{"compound": "Mo2WSe6", "space_group": "P-6m2", "system": "biaxially strained by +3% in the (0001) plane, cell otherwise fixed", "method": "PET-OMAD-S+D3(BJ) (machine-learned potential)", "strain energy per atom [meV per atom]": 25.02, "average in-plane normal stress (+ tensile, − compressive) [GPa]": 6.509}
{"compound": "Pb4MgS3Se2", "space_group": "I4mm", "method": "r2SCAN", "m_e* [m_0]": 0.28}